Formula, Space group, Case, Method, Remark, Result
rocksalt PbTe, #225, "Co_Pb defect, defect formation energy minimized over growth conditions", r2SCAN+rVV10 with HSE06 band edges, further charges may be stable, formation energy with Fermi level at valence band top (charge 0) 1.30 eV; formation energy with Fermi level at valence band top (charge -1) 2.10 eV
hexagonal GaN, -, "Ga_N defect, defect formation energy minimized over growth conditions", r2SCAN with HSE06 band edges, -, formation energy with Fermi level at valence band top (charge +4) 0.73 eV; formation energy with Fermi level at valence band top (charge +2) 2.62 eV
Ca2GeO4, #62, "O_i defect, defect formation energy minimized over growth conditions", r2SCAN with HSE06 band edges, -, formation energy with Fermi level at valence band top (charge +2) 0.83 eV
BaSc2Si3O10, P21/m, "Ba on Sc's site, in the growth that favours it most", r2SCAN with HSE06 band edges, further charges may be stable, formation energy with Fermi level at valence band top (charge 0) 2.91 eV; formation energy with Fermi level at valence band top (charge -1) 4.51 eV